DFT results

HSE predicts that Pb-site Ta in tetragonal PTO (remark: this charge state isn't settled) has a nearest-neighbour distance dNN of Ta (neighbour: O), charge +3 of 2.04 Å, a Ta displacement from the ideal lattice site, charge state +3 of 0.27 Å, a nearest-neighbour distance dNN of Ta (neighbour: O), charge +2 of 2.11 Å and a Ta displacement from the ideal lattice site, charge state +2 of 0.26 Å. DD-r2SCAN predicts that a defect pair of O-site N and a H interstitial defect in β-gallium(III) oxide (C2/m, monoclinic) (in its lowest form at each charge) (remark: the pair may not be bound; not checked against measurements) has a lowest diagonal component of the elastic dipole tensor in its principal axes, for charge state +2 and a Fermi level at the valence band edge (positive if it swells the crystal) of -4.0 eV, a middle of the three eigenvalues of the elastic dipole P, charge state q = +2, Fermi level pinned at the VBM, P > 0 for expansion of 8.3 eV and a maximum eigenvalue of the elastic dipole tensor Pij for q = +2 and EF = E_VBM (positive = expansive) of 13.3 eV.